Computed values

[HSE06] ordered In0.25Al0.75P in P-43m, Bi_{In}, an ordered alloy: r_min(Bi–P), charge state q = +2 = 2.58 Å, bismuth displacement from the lattice site in the +2 charge state = 0.01 Å, r_min(Bi–P), charge state q = +1 = 2.63 Å, bismuth displacement from the lattice site in the +1 charge state = 0.00 Å, r_min(Bi–P), charge state q = 0 = 2.70 Å, bismuth displacement from the lattice site in the 0 charge state = 0.01 Å